Computed values

diamond cubic silicon (Fd-3m), substitutional cobalt (Co_Si), in its lowest form at each charge by DD-r2SCAN => relaxation volume (charge 0) -5.1 Å³, slope of the formation energy with tensile biaxial strain in the (001) plane (charge 0, minimum over orientations) -7 meV/%, slope of the formation energy with tensile biaxial strain in the (001) plane (charge 0, maximum over orientations) 134 meV/%, slope of the formation energy with tensile strain under uniaxial stress along [110] (charge 0, minimum over orientations) -3 meV/%, slope of the formation energy with tensile strain under uniaxial stress along [110] (charge 0, maximum over orientations) 63 meV/%
low-density amorphous InGaZnO4 (5.53 g/cm³), O atom (neighbours Ga at 1.86 Å (which has 4 O), Zn at 1.94 Å (4 O), In at 2.32 Å (6 O), In at 2.40 Å (6 O)), defect-free, quenched sample 4 by HSE06 ΔSCF on r2SCAN geometries (remark: not checked against measurements; a learned potential made the glass) => core-level O 1s binding-energy shift (relative to its element's mean in the defect-free film) -0.03 eV